Crystal	Space group	Case	Functional	Result
Pd3Sb2S2	I213	121Sb Mössbauer spectrum	DFT (r2SCAN)	Sb Mössbauer isomer shift with respect to InSb -3.45 mm/s; antimony nuclear quadrupole coupling e²Qq -6.12 mm/s; zz component of the Sb electric-field-gradient tensor in its principal axis system 14.0 ×10²¹ V/m²; antimony electric field gradient (EFG) asymmetry parameter 0.00
Sc5ZrAl6	Immm	-	DFT (r2SCAN)	shear modulus G 39.0 GPa; E-modulus 102 GPa; Poisson's ratio σ 0.30; crystallographic density Dx 3.46 g cm⁻³; K 86.0 GPa; Ranganathan–Ostoja-Starzewski anisotropy index 10
FeAgGa	P4/nmm	-	DFT (r2SCAN)	volume-normalized absorption cross section of a small nanosphere in water (400–700 nm) 17 μm²/μm³; volume-normalized absorption cross section of a small nanosphere in water (700–1350 nm) 7.3 μm²/μm³
Y2Ir5InGa2	P4/mbm	-	DFT (r2SCAN)	absorptive part of the interband relative permittivity at 0.5 eV 47; absorptive part of the interband relative permittivity at 0.75 eV 50; absorptive part of the interband relative permittivity at 1 eV 38; absorptive part of the interband relative permittivity at 1.25 eV 33; absorptive part of the interband relative permittivity at 1.5 eV 23; absorptive part of the interband relative permittivity at 2 eV 16
Ca3Pd7Au2	R-3m	-	DFT (r2SCAN)	hyperbolic window width 0.00 eV; mean imaginary dielectric constant ε₂ due to interband transitions at wavelengths of 800 to 2500 nm 37
Na4Zr2Si3O12	R-3c	-	DFT (r2SCAN)	mean Bader charge on sodium atoms 0.90 e; mean Bader charge on zirconium atoms 2.75 e; mean Bader charge on silicon atoms 3.32 e; mean Bader charge on oxygen atoms -1.59 e
TbPtSn	Pnma	-	DFT (r2SCAN)	ρλ along the worst axis 27.8 ×10⁻¹⁶ Ω m²
CoRhTe6	R-3	-	DFT (r2SCAN)	formation energy per atom -0.2 eV per atom
ScZr2Zn6	P6/mmm	-	DFT (r2SCAN)	450 nm reflectance 42 %; 550 nm reflectance 46 %; 633 nm reflectance 50 %; 650 nm reflectance 51 %
Y2RuB6	Pbam	-	DFT (r2SCAN)	B0 206 GPa
Y4Sn3	I-43d	-	DFT (r2SCAN)	real part of the dielectric constant at a wavelength of 633 nm 3.0; ε″(633 nm) 17
Ba2MgZn4In3	P-4m2	-	DFT (r2SCAN)	indium 5p occupation number per atom 3.3; normalized first moment of the occupied In 5p projected density of states about EF -1.92 eV